## indium telluride InTe [P6₃/mmc, hexagonal], Zn substitutional on In, substituted fraction x = 1/16
r2SCAN+rVV10 results
remark: doubtful: the moment doesn't fit the electron count, so bands are partly filled on this k-mesh
net spin magnetic moment per cell: 0.555 Bohr magnetons
highest spin magnetic moment among all atomic sites: 0.025 Bohr magnetons

## copper silver bromide Cu₃AgBr₄ [P4̄3m, cubic]
r2SCAN+D4 results
polycrystalline P-wave velocity: 3.164 km/s
isotropic aggregate VS: 0.971 km/s
Debye temperature from elastic constants: 114.1 K

## 2H-AlN(101̄0) surface, 10.7 Å thick film
PBE+D3 results
valence band maximum below the vacuum level: 5.6 eV
measured: AlN (P63mc): ionisation energy = 9.5 eV (air-exposed epitaxial film, unchanged after sputter and anneal, synchrotron ARUPS)

## FeCo2 [P-3m1], (0001) surface, 18.5 Å film
DFT-PBE results
net magnetic moment μ: 2.0 μB/atom

## barium strontium copper oxide BaSrCuO₃ [Pmmn, orthorhombic], (100) facet, 3.7 Å thick film
vdW-DF2 results
remark: doubtful
highest spin magnetic moment among all atomic sites: 0.000 Bohr magnetons

## Li2Mg [Cmcm], (100) surface, 4.9 Å film
DFT-r2SCAN results
surface formation energy: 0.5 J/m2

## L12 NiFe₃(111) surface [Pm3̄m, cubic], 6.1 Å thick film
revPBE results
net magnetic moment μ: 2.1 μB/atom

## ordered Zn₀.₇₅Cd₀.₂₅As₂ [C222, orthorhombic]
PBE0 results
calculated largest eigenvalue gap in the neighborhood of the Fermi level: 1.670 eV
calculated energy separation between the highest filled and lowest empty states: 1.670 eV

## K2TaNbO6 [P4/mmm], Ru substituting for Nb, 1 in 4
DFT-PBE results
remark: doubtful
highest spin magnetic moment among all atomic sites: 1.376 Bohr magnetons

## ordered HfSe₁.₅Te₀.₅ [P3m1, trigonal]
rSCAN results
density of states within about 0.4 eV of the Fermi energy: 0.135 states/eV per atom

## Fe(111) surface [Fm3̄m, cubic], 11.8 Å thick film
PET-OMat-S (machine-learned potential) results
surface formation energy: 2.5 J/m2
measured: Fe (bcc, Im-3m): mean surface energy = 2.1 J/m²

## yttrium iridium silicide YIr₂Si₂ [I4/mmm, tetragonal], Ge substitutional on Si, substituted fraction x = 1/10
DFT (LDA) results
density of states within about 0.4 eV of the Fermi energy: 0.324 states/eV per atom